Relaxed structures from a DFT study of COOH adsorbed on Mo(110) precovered with 2.7 N(CH3)2 per nm²

They can include metastable forms and reference structures, such as a clean host or a free molecule. Learned potentials proposed many of the starting structures, and made any amorphous part.

A slab (C7H19Mo64N3O2), relaxed in rev-vdW-DF2 with the first 32 atoms held:
95
Lattice="10.9074 0 0 -3.6358 10.2836 0 0 0 22.5" pbc="T T F"
Mo 0 0 6
Mo 2.727 0 6
Mo 5.454 0 6
Mo 8.181 0 6
Mo -0.909 2.571 6
Mo 1.818 2.571 6
Mo 4.545 2.571 6
Mo 7.272 2.571 6
Mo -1.818 5.142 6
Mo 0.909 5.142 6
Mo 3.636 5.142 6
Mo 6.363 5.142 6
Mo -2.727 7.713 6
Mo 0 7.713 6
Mo 2.727 7.713 6
Mo 5.454 7.713 6
Mo 0.909 1.285 8.226
Mo 3.636 1.285 8.226
Mo 6.363 1.285 8.226
Mo 9.089 1.285 8.226
Mo 0 3.856 8.226
Mo 2.727 3.856 8.226
Mo 5.454 3.856 8.226
Mo 8.181 3.856 8.226
Mo -0.909 6.427 8.226
Mo 1.818 6.427 8.226
Mo 4.545 6.427 8.226
Mo 7.272 6.427 8.226
Mo -1.818 8.998 8.226
Mo 0.909 8.998 8.226
Mo 3.636 8.998 8.226
Mo 6.363 8.998 8.226
Mo 10.886 0.003 10.449
Mo 0.928 5.135 10.426
Mo 5.45 7.708 10.43
Mo 8.174 7.715 10.446
Mo 4.526 10.254 10.409
Mo 2.72 0.011 10.49
Mo 5.438 0.021 10.463
Mo 1.821 2.564 10.478
Mo 4.542 2.575 10.451
Mo 7.268 2.57 10.501
Mo 9.995 2.574 10.484
Mo -1.802 5.135 10.469
Mo 3.638 5.138 10.461
Mo 6.389 5.123 10.487
Mo 0.019 7.714 10.473
Mo 2.707 7.715 10.471
Mo -0.912 6.42 12.519
Mo 3.685 9.02 12.545
Mo 6.307 1.278 12.571
Mo 9.142 1.272 12.635
Mo 0.033 3.843 12.64
Mo 2.713 3.914 12.575
Mo 4.563 6.453 12.57
Mo 7.257 6.467 12.573
Mo -1.863 8.997 12.559
Mo 6.369 9.035 12.599
Mo 3.625 1.221 12.691
Mo 0.952 1.343 12.738
Mo 5.479 3.91 12.691
Mo 1.873 6.469 12.69
Mo 0.867 8.953 12.699
Mo 8.159 3.874 12.815
C 9.76 2.338 14.345
O -1.212 3.685 14.407
N 2.337 1.333 14.471
N 6.704 3.864 14.486
N 1.303 7.654 14.451
H -0.697 6.855 14.7
H 6.72 1.727 14.781
H 2.482 3.475 14.757
H 6.72 5.985 14.832
H -1.454 9.51 14.842
H 3.234 8.5 14.858
C 2.409 2.525 15.333
C 0.221 7.101 15.283
C 2.317 0.182 15.387
C 6.674 2.678 15.356
C 6.739 5.026 15.39
C 2.364 8.066 15.388
H 10.012 0.853 15.474
O 10.026 1.827 15.592
H 0.547 6.181 15.802
H 3.268 0.102 15.951
H 3.302 2.478 15.986
H 1.504 2.62 15.961
H 5.748 2.665 15.96
H 7.546 2.657 16.037
H 7.652 5.003 16.016
H 2.744 7.203 15.969
H -0.115 7.834 16.044
H 1.488 0.273 16.115
H 5.85 5.041 16.052
H 1.984 8.828 16.095

A slab (C7H19Mo64N3O2), relaxed in rev-vdW-DF2 with the first 32 atoms held:
95
Lattice="10.9074 0 0 -3.6358 10.2836 0 0 0 22.5" pbc="T T F"
Mo 0 0 6
Mo 2.727 0 6
Mo 5.454 0 6
Mo 8.181 0 6
Mo -0.909 2.571 6
Mo 1.818 2.571 6
Mo 4.545 2.571 6
Mo 7.272 2.571 6
Mo -1.818 5.142 6
Mo 0.909 5.142 6
Mo 3.636 5.142 6
Mo 6.363 5.142 6
Mo -2.727 7.713 6
Mo 0 7.713 6
Mo 2.727 7.713 6
Mo 5.454 7.713 6
Mo 0.909 1.285 8.226
Mo 3.636 1.285 8.226
Mo 6.363 1.285 8.226
Mo 9.089 1.285 8.226
Mo 0 3.856 8.226
Mo 2.727 3.856 8.226
Mo 5.454 3.856 8.226
Mo 8.181 3.856 8.226
Mo -0.909 6.427 8.226
Mo 1.818 6.427 8.226
Mo 4.545 6.427 8.226
Mo 7.272 6.427 8.226
Mo -1.818 8.998 8.226
Mo 0.909 8.998 8.226
Mo 3.636 8.998 8.226
Mo 6.363 8.998 8.226
Mo 4.562 2.571 10.437
Mo 0.915 5.146 10.434
Mo 8.163 7.684 10.404
Mo 8.188 0.001 10.465
Mo -0.91 2.578 10.48
Mo 1.809 2.571 10.48
Mo 7.252 2.573 10.467
Mo -1.812 5.122 10.462
Mo 3.654 5.141 10.47
Mo 6.354 5.133 10.479
Mo -0.021 7.716 10.453
Mo 2.73 7.728 10.491
Mo 5.439 7.739 10.461
Mo -3.63 10.269 10.468
Mo -0.903 10.278 10.473
Mo 1.821 10.274 10.487
Mo 2.689 3.881 12.53
Mo 7.302 6.483 12.541
Mo 9.126 1.242 12.565
Mo 3.676 1.274 12.636
Mo 6.306 1.349 12.588
Mo 1.785 6.416 12.553
Mo -0.89 6.478 12.56
Mo -1.791 9.02 12.631
Mo 6.317 9 12.61
Mo 0.902 1.339 12.675
Mo -0.026 3.815 12.693
Mo 5.536 3.891 12.696
Mo 8.204 3.925 12.695
Mo 4.508 6.382 12.702
Mo 3.636 8.918 12.711
Mo 0.945 9.05 12.732
O 2.319 1.174 14.361
C -1.307 10.114 14.362
N -1.355 3.852 14.456
N 4.924 5.065 14.45
N 2.315 9.02 14.47
H 2.925 4.239 14.685
H 6.118 0.875 14.77
H 9.406 1.715 14.765
H -1.263 5.97 14.808
H 2.157 6.909 14.822
H 6.835 5.926 14.871
C 9.514 2.667 15.33
C 3.84 4.5 15.27
C 2.389 10.207 15.34
C -1.238 5.007 15.362
C 5.97 5.482 15.399
C 2.264 7.864 15.377
H -1.165 8.672 15.557
O -1.11 9.647 15.631
H 4.171 3.584 15.793
H -0.459 2.563 15.914
H -0.293 4.964 15.936
H 5.11 0.028 15.955
H 8.658 2.727 16.03
H 6.345 4.62 15.986
H 3.487 5.23 16.026
H 3.193 7.783 15.976
H 3.271 10.145 16.006
H 8.826 5.041 16.08
H 5.579 6.244 16.102
H 1.405 7.947 16.073

A slab (C7H19Mo64N3O2), relaxed in rev-vdW-DF2 with the first 32 atoms held:
95
Lattice="10.9074 0 0 -3.6358 10.2836 0 0 0 22.5" pbc="T T F"
Mo 0 0 6
Mo 2.727 0 6
Mo 5.454 0 6
Mo 8.181 0 6
Mo -0.909 2.571 6
Mo 1.818 2.571 6
Mo 4.545 2.571 6
Mo 7.272 2.571 6
Mo -1.818 5.142 6
Mo 0.909 5.142 6
Mo 3.636 5.142 6
Mo 6.363 5.142 6
Mo -2.727 7.713 6
Mo 0 7.713 6
Mo 2.727 7.713 6
Mo 5.454 7.713 6
Mo 0.909 1.285 8.226
Mo 3.636 1.285 8.226
Mo 6.363 1.285 8.226
Mo 9.089 1.285 8.226
Mo 0 3.856 8.226
Mo 2.727 3.856 8.226
Mo 5.454 3.856 8.226
Mo 8.181 3.856 8.226
Mo -0.909 6.427 8.226
Mo 1.818 6.427 8.226
Mo 4.545 6.427 8.226
Mo 7.272 6.427 8.226
Mo -1.818 8.998 8.226
Mo 0.909 8.998 8.226
Mo 3.636 8.998 8.226
Mo 6.363 8.998 8.226
Mo 9.993 2.583 10.436
Mo 6.38 5.184 10.39
Mo -0.912 10.265 10.427
Mo 5.447 0.009 10.463
Mo 8.182 0 10.484
Mo 1.833 2.551 10.464
Mo 4.526 2.569 10.466
Mo 7.273 2.568 10.476
Mo 0.929 5.141 10.497
Mo 3.629 5.138 10.502
Mo 9.08 5.157 10.464
Mo -2.723 7.713 10.481
Mo 0.029 7.709 10.457
Mo 2.719 7.713 10.465
Mo 5.463 7.696 10.462
Mo 7.248 10.282 10.469
Mo 0.894 1.291 12.53
Mo -1.777 9.031 12.55
Mo 3.646 1.267 12.628
Mo -0.006 3.82 12.556
Mo 8.186 3.806 12.56
Mo 5.495 3.899 12.591
Mo 4.612 6.418 12.582
Mo 0.907 8.973 12.611
Mo 3.581 8.989 12.563
Mo 9.043 1.245 12.693
Mo 6.363 1.258 12.671
Mo -0.939 6.365 12.697
Mo 1.736 6.396 12.719
Mo 7.272 6.51 12.688
Mo 6.408 9.041 12.697
Mo 2.729 3.862 12.803
C 4.933 2.583 14.14
O 3.605 2.485 14.415
N 8.586 6.351 14.448
N 9.582 0.036 14.457
N 2.26 5.22 14.482
H 0.664 0.836 14.741
H 8.456 4.201 14.725
H 0.305 4.427 14.835
H 4.249 6.023 14.766
H -2.125 8.449 14.834
H 4 9.486 14.83
O 5.748 1.873 15.055
C 10.66 0.553 15.315
C 8.419 5.159 15.295
C 3.377 5.639 15.341
C 1.204 4.758 15.395
C -2.265 7.492 15.375
C 4.874 9.898 15.375
H 5.189 1.162 15.45
H 7.454 5.186 15.832
H 10.325 1.443 15.879
H 3.764 4.789 15.937
H 8.134 0.467 15.973
H 1.561 3.908 16.008
H -1.671 5.08 16.039
H 3.058 6.448 16.025
H 7.705 7.582 15.958
H -3.545 10.07 16.04
H 0.876 5.574 16.069
H -1.417 7.384 16.08
H 5.238 9.111 16.064

A slab (C7H19Mo64N3O2), relaxed in rev-vdW-DF2 with the first 32 atoms held:
95
Lattice="10.9074 0 0 -3.6358 10.2836 0 0 0 22.5" pbc="T T F"
Mo 0 0 6
Mo 2.727 0 6
Mo 5.454 0 6
Mo 8.181 0 6
Mo -0.909 2.571 6
Mo 1.818 2.571 6
Mo 4.545 2.571 6
Mo 7.272 2.571 6
Mo -1.818 5.142 6
Mo 0.909 5.142 6
Mo 3.636 5.142 6
Mo 6.363 5.142 6
Mo -2.727 7.713 6
Mo 0 7.713 6
Mo 2.727 7.713 6
Mo 5.454 7.713 6
Mo 0.909 1.285 8.226
Mo 3.636 1.285 8.226
Mo 6.363 1.285 8.226
Mo 9.089 1.285 8.226
Mo 0 3.856 8.226
Mo 2.727 3.856 8.226
Mo 5.454 3.856 8.226
Mo 8.181 3.856 8.226
Mo -0.909 6.427 8.226
Mo 1.818 6.427 8.226
Mo 4.545 6.427 8.226
Mo 7.272 6.427 8.226
Mo -1.818 8.998 8.226
Mo 0.909 8.998 8.226
Mo 3.636 8.998 8.226
Mo 6.363 8.998 8.226
Mo 2.713 0.005 10.447
Mo 3.652 5.144 10.441
Mo 0.001 7.712 10.445
Mo 2.72 7.703 10.437
Mo 4.534 10.253 10.418
Mo 5.439 0.018 10.474
Mo 10.895 0.015 10.464
Mo 1.81 2.585 10.495
Mo 4.543 2.571 10.483
Mo 7.291 2.559 10.476
Mo 9.982 2.574 10.478
Mo 0.93 5.126 10.468
Mo 6.375 5.128 10.45
Mo 9.092 5.129 10.494
Mo 5.474 7.71 10.47
Mo 8.162 7.72 10.467
Mo 4.526 6.426 12.55
Mo 0.951 1.264 12.59
Mo 9.078 1.265 12.635
Mo 5.46 3.883 12.556
Mo 1.822 6.442 12.566
Mo -0.887 6.46 12.559
Mo -1.791 9.027 12.553
Mo 0.918 8.983 12.555
Mo 3.643 9.002 12.567
Mo 6.346 1.215 12.69
Mo 3.668 1.339 12.694
Mo 2.687 3.84 12.699
Mo 8.16 3.96 12.668
Mo 7.326 6.487 12.697
Mo 6.309 8.976 12.712
Mo 0.036 3.873 12.791
C 9.095 2.391 14.404
O 9.404 3.688 14.43
N 5.028 1.359 14.454
N 1.454 3.824 14.495
N 6.838 7.728 14.458
H 5.096 3.512 14.703
H 1.425 1.687 14.789
H 1.504 5.947 14.849
H 4.869 6.917 14.788
H -2.1 8.551 14.782
H 1.259 9.537 14.86
C 5.175 2.563 15.287
C 5.764 7.258 15.35
C 7.934 8.156 15.344
C 4.979 0.222 15.391
C 1.382 2.641 15.364
C 1.418 4.987 15.398
H 8.557 1.001 15.541
O 8.797 1.945 15.659
H 6.144 2.568 15.819
H 8.318 7.31 15.946
H 5.898 0.166 16.007
H 0.455 2.645 15.965
H 4.362 2.635 16.036
H 0.464 5.024 15.957
H 6.115 6.415 15.975
H 5.411 8.072 16.015
H 7.594 8.957 16.029
H 4.108 0.314 16.07
H 2.245 2.603 16.058
H 2.256 4.943 16.12

A slab (C7H19Mo64N3O2), relaxed in rev-vdW-DF2 with the first 32 atoms held:
95
Lattice="10.9074 0 0 -3.6358 10.2836 0 0 0 22.5" pbc="T T F"
Mo 0 0 6
Mo 2.727 0 6
Mo 5.454 0 6
Mo 8.181 0 6
Mo -0.909 2.571 6
Mo 1.818 2.571 6
Mo 4.545 2.571 6
Mo 7.272 2.571 6
Mo -1.818 5.142 6
Mo 0.909 5.142 6
Mo 3.636 5.142 6
Mo 6.363 5.142 6
Mo -2.727 7.713 6
Mo 0 7.713 6
Mo 2.727 7.713 6
Mo 5.454 7.713 6
Mo 0.909 1.285 8.226
Mo 3.636 1.285 8.226
Mo 6.363 1.285 8.226
Mo 9.089 1.285 8.226
Mo 0 3.856 8.226
Mo 2.727 3.856 8.226
Mo 5.454 3.856 8.226
Mo 8.181 3.856 8.226
Mo -0.909 6.427 8.226
Mo 1.818 6.427 8.226
Mo 4.545 6.427 8.226
Mo 7.272 6.427 8.226
Mo -1.818 8.998 8.226
Mo 0.909 8.998 8.226
Mo 3.636 8.998 8.226
Mo 6.363 8.998 8.226
Mo 5.461 0.003 10.446
Mo 4.534 2.573 10.441
Mo 0.908 5.146 10.422
Mo 5.465 7.711 10.436
Mo 4.522 10.248 10.406
Mo 1.806 2.581 10.451
Mo 7.271 2.574 10.496
Mo 9.986 2.586 10.471
Mo -1.798 5.137 10.48
Mo 3.64 5.144 10.475
Mo 6.375 5.131 10.494
Mo 0.001 7.722 10.489
Mo 2.724 7.701 10.477
Mo 8.166 7.713 10.455
Mo -3.634 10.276 10.473
Mo -0.911 10.276 10.48
Mo -0.87 6.432 12.537
Mo 3.629 9.024 12.547
Mo 9.086 1.235 12.626
Mo 0.898 1.316 12.623
Mo 3.631 1.317 12.555
Mo 6.352 1.273 12.571
Mo 2.724 3.844 12.557
Mo 7.236 6.475 12.574
Mo 6.414 9.006 12.608
Mo 0.027 3.836 12.656
Mo 5.498 3.894 12.695
Mo 4.515 6.394 12.684
Mo 1.846 6.464 12.682
Mo 0.888 8.96 12.695
Mo -1.811 9.076 12.704
Mo 8.172 3.856 12.791
C 9.961 2.239 14.275
O -1.208 3.569 14.386
N 6.75 3.893 14.484
N 3.177 6.419 14.453
N -0.467 8.982 14.453
H -0.568 6.839 14.74
H 3.298 0.815 14.822
H 6.697 1.766 14.817
H 3.111 4.284 14.772
H 6.786 6.024 14.793
H 3.257 8.546 14.787
H 10.556 0.793 15.335
C 3.081 5.244 15.335
C 3.261 7.586 15.346
C -0.596 7.794 15.313
C 6.748 2.724 15.378
C 6.886 5.07 15.357
C -0.409 10.135 15.368
O -0.453 1.761 15.469
H 7.864 5.061 15.873
H 2.142 5.262 15.919
H -1.545 7.819 15.882
H 7.675 2.677 15.981
H 3.932 5.199 16.042
H 2.394 7.631 16.034
H 4.186 7.551 15.953
H 0.243 7.723 16.033
H 0.47 10.06 16.037
H -1.323 10.204 15.991
H 5.876 2.76 16.058
H 6.085 5.094 16.123
